We ran r²SCAN on Cs2Ge2O5 (space group #9) and found that its formation energy is -1.91 eV per atom.
When Cu3Au-type Mg3In is calculated with r²SCAN, the formation energy is -0.11 eV per atom.
We ran r²SCAN on RuIr3B (space group #156) and found that its formation energy is -0.09 eV per atom.
We ran rev-vdW-DF2 on LuRhCl6 (space group P312) and found that its formation energy is -1.58 eV per atom.
When LaZnPO (space group #129) is calculated with r²SCAN, the formation energy is -2.10 eV per atom.
When TlSbSe2 (space group #227) is calculated with r²SCAN, the formation energy is -0.37 eV per atom.
When YMg2In (space group #123) is calculated with r²SCAN, the formation energy is -0.35 eV per atom.
When Ba2Sb3 (space group #71) is calculated with r²SCAN+rVV10, the formation energy is -1.02 eV per atom.
We ran r²SCAN on V2H (space group #134) and found that its formation energy is -0.15 eV per atom.
When Mn3Pd3Si2As (space group #189) is calculated with r²SCAN, the formation energy is -0.45 eV per atom.
When KN3 (space group #12) is calculated with r²SCAN, the formation energy is -0.17 eV per atom. In experiments on KN3 (I4/mcm), the formation enthalpy is -1.4 kJ/mol, or -0.00363 eV/atom (298 K).
When LiPd (space group #63) is calculated with r²SCAN, the formation energy is -0.27 eV per atom.
When Y3Sc2Ga3O12 (space group #230) is calculated with r²SCAN, the formation energy is -3.26 eV per atom.
We ran r²SCAN on Rb2Ca2W3O12 (space group #198) and found that its formation energy is -2.64 eV per atom.
We ran r²SCAN on PbDy2Si2S8 (space group C2/c) and found that its formation energy is -1.40 eV per atom.
We ran rev-vdW-DF2 on SBr3Cl (space group #7) and found that its formation energy is -0.08 eV per atom.
When Zr6CO2 (space group #162) is calculated with r²SCAN, the formation energy is -1.52 eV per atom.
We ran r²SCAN on TiSb2O5 (space group #60) and found that its formation energy is -2.03 eV per atom.
We ran r²SCAN on CsTlH (space group R-3m) and found that its formation energy is -0.19 eV per atom.
We ran r²SCAN on ThCuTl (space group P63mc) and found that its formation energy is -0.21 eV per atom.
When CsNaAc2O4 (space group P3m1) is calculated with GGA-PBEsol, the formation energy is -2.54 eV per atom.
We ran r²SCAN on SrHf(PO4)2 (space group #12) and found that its formation energy is -3.08 eV per atom.
When S2I2 (space group #41) is calculated with r²SCAN, the formation energy is 0.10 eV per atom.
We ran r²SCAN+rVV10 on Pr3CBr5 (space group P-1) and found that its formation energy is -1.82 eV per atom.